Calculated properties

With ωB97M-V//r2SCAN+rVV10, we obtain for SOCl2 adsorbed on hydroxylated m-HfO2(-111), 2.3 terminal + 2.3 bridging OH nm⁻² (adsorbed without dissociation, 0.76/nm²) (remark: not checked against measurements; partly dissociated, with a bond stretched by over 18%; at best metastable, as a reacted form is lower in r2SCAN+rVV10) a ΔE_ads (negative means binding) of -1.46 eV. Calculations on tBuOH adsorbed on Ru(0001), with a quarter layer of O in hcp hollows (2×2) (adsorbed without dissociation, 0.99/nm²) with rev-vdW-DF2 (remark: not checked against measurements) yield a ΔE_ads (negative means binding) of -1.09 eV. With rev-vdW-DF2//r2SCAN+rVV10, we obtain for NMe3 adsorbed on dried amorphous SiO2, with strained, exposed Si and 1.4 free OH per nm² (adsorbed without dissociation, 0.69/nm²) (remark: the same calculation in r2SCAN+rVV10 missed its lab check; one small patch, and a learned potential made the glass; the surface is metastable, as it has a lower form) a ΔE_ads (negative means binding) of -1.70 eV. With ωB97M-V//r2SCAN+rVV10, we obtain for adsorbed SiH3(NiPr2) on amorphous InGaZnO4 at an OH coverage of 6.9 groups per nm² (adsorbed without dissociation, 0.86/nm²) (remark: not checked against measurements; one small patch, and a learned potential made the glass; the surface is metastable, as it has a lower form) a ΔE_ads (negative means binding) of -0.97 eV. Calculations on the TMGa precursor adsorbed on a bare (10-10)-oriented AlN substrate (adsorbed without dissociation, 1.08/nm²) with HSE06-D3//r2SCAN+rVV10 (remark: not checked against measurements; partly dissociated, with a bond stretched by over 18%; at best metastable, as a reacted form is lower in r2SCAN+rVV10) yield a ΔE_ads (negative means binding) of -2.28 eV. With RPBE-D3//r2SCAN+rVV10, we obtain for SnMe(NMe2)3 adsorbed on hydroxylated α-Al2O3(0001), with 15.3 bridging OH per nm² (coverage 0.73 per nm², intact) (remark: not checked against measurements) a ΔE_ads (negative means binding) of -1.17 eV. Calculations on adsorbed Al(C2H5)2F on Al/Ir-terminated IrAl(110) with r2SCAN+rVV10//rev-vdW-DF2 (remark: the same calculation in rev-vdW-DF2 missed its lab check) yield a binding energy to the surface (negative if bound) of -2.64 eV and a ΔE_form (ref. Al(s), CH4(g), HF(g), H2(g)) of -0.82 eV. Calculations on GeCl4 on the bare p(2×2)-reconstructed Ge(100) surface with buckled dimers (adsorbed without dissociation, 0.78/nm²) with rev-vdW-DF2//r2SCAN+rVV10 (remark: the same calculation in r2SCAN+rVV10 missed its lab check; at best metastable, as a reacted form is lower in r2SCAN+rVV10) yield a ΔE_ads (negative means binding) of -0.43 eV. Calculations on PH3 on Rh(111) with r2SCAN+rVV10//rev-vdW-DF2 (remark: the same calculation in rev-vdW-DF2 missed its lab check; the slab's lower magnetic state isn't used) yield a binding energy to the surface (negative if bound) of -1.96 eV. With HSE06-D3//r2SCAN+rVV10, we obtain for NH3 adsorbed on Cl-terminated Si(111), with one Cl on each top Si atom (adsorbed without dissociation, 0.87/nm²) (remark: not checked against measurements) a ΔE_ads (negative means binding) of -0.13 eV. Calculations on NO on Ir(211) with optB88-vdW//rev-vdW-DF2 (remark: the same calculation in rev-vdW-DF2 missed its lab check) yield a binding energy to the surface (negative if bound) of -2.85 eV and a formation energy E_f with respect to gaseous NH3, H2O and H2 of 1.25 eV. With r2SCAN+rVV10, we obtain for (1,5-cyclooctadiene)(ethylcyclopentadienyl)iridium adsorbed on bare Cu(111) (coverage 0.67 per nm², intact) (remark: this method missed its lab check) a ΔE_ads (negative means binding) of -1.23 eV.